First-principles data

Calculations on substitutional hafnium on the titanium site in TiTaCN (P4/mmm, no. 123) (sublattice concentration 1/8) with GGA-PBEsol yield an electronic density of states near the Fermi level (within about 0.4 eV) of 0.346 states/eV per atom.
With PBE+D3(BJ), we obtain for a sheet of W2Se3S (Cm) (1 layer) an E_f of -0.55 eV per atom.
Calculations on MoNbS4 (Cm, no. 8) with PBE+D3(BJ) yield a mean atomic volume of 17.6 Å3/atom.
With GGA-PBE, we obtain for ordered In0.5Ga0.5P (Pmn2_1, no. 31) an E_f of -0.30 eV per atom.
With r²SCAN, we obtain for substitutional phosphorus on the germanium site in Si2CGe (P3m1, no. 156) (sublattice concentration 1/9) an electronic density of states near the Fermi level (within about 0.4 eV) of 0.176 states/eV per atom.
With HSEsol, we obtain for a neutral S-on-Mo antisite in WMoSSe3 (P3m1) (24-atom cell) (remark: doubtful: the step to a band edge, which was taken from another method's bands, may not hold here) a theoretical electronic gap between occupied and empty levels of 0.000 eV.
Calculations on substitutional oxygen on the nitrogen site (next to 3 Hf, 1 Ti and 2 Zr) in ordered Hf0.5Zr0.25Ti0.25N (P-1, no. 2) (sublattice concentration 1/16) with r²SCAN yield an electronic density of states near the Fermi level (within about 0.4 eV) of 0.358 states/eV per atom.
With GGA-PBEsol, we obtain for Ti5NiBPbSi (Pm, no. 6) a mass density of 6.780 g/cm³, a mean NN distance of 2.422 Å, a lattice parameter a of 6.690 Å, a cell length b of 3.389 Å, a unit-cell parameter c of 6.703 Å and a β angle of the conventional unit cell of 118.7 deg.
Calculations on SnTiSe4 (P-3m1, no. 164) with PBE+D3(BJ) yield a lattice parameter a of 3.683 Å and a unit-cell parameter c of 11.85 Å.
With HSE, we obtain for a neutral oxygen self-interstitial in ZnCoO2 (P-4m2, no. 115) (calculated in a cell of 32 atoms) a net magnetic moment of the simulation cell (spin only) of 0.000 Bohr magnetons and a maximum local spin moment of 2.426 Bohr magnetons.
With optB88-vdW, we obtain for a neutral molybdenum-site vacancy in MoNbS2Se2 (P-6m2, no. 187) (calculated in a cell of 24 atoms) an electronic density of states near the Fermi level (within about 0.4 eV) of 0.703 states/eV per atom.
Calculations on Ga substituting for Zn in ScZnInO4 (R3m) (1 in 4) with r²SCAN yield a substitution energy of 0.18 eV.
With GGA-PBE, we obtain for substitutional aluminum on the germanium site in ordered Sn0.5Ge0.5O2 (Pmn2_1, no. 31) (sublattice concentration 1/4) (remark: doubtful) a net magnetic moment of the simulation cell (spin only) of 0.122 Bohr magnetons and a maximum local spin moment of 0.016 Bohr magnetons.
Calculations on PbGe3(11-20) surface (P3m1, no. 156) (6.3 Å slab) with r²SCAN (remark: doubtful: it includes the strain energy of another functional's geometry) yield an E_surf of 0.69 J m⁻².
Calculations on a neutral tantalum-site vacancy in Nb2TaN3 (Amm2, no. 38) (calculated in a cell of 30 atoms) with GGA-PBE yield an electronic density of states near the Fermi level (within about 0.4 eV) of 0.228 states/eV per atom.
With GGA-PBEsol, we obtain for a neutral silicon-site vacancy in ordered TiSi0.5Ge0.5 (Pmmm, no. 47) (calculated in a cell of 32 atoms) an electronic density of states near the Fermi level (within about 0.4 eV) of 0.709 states/eV per atom.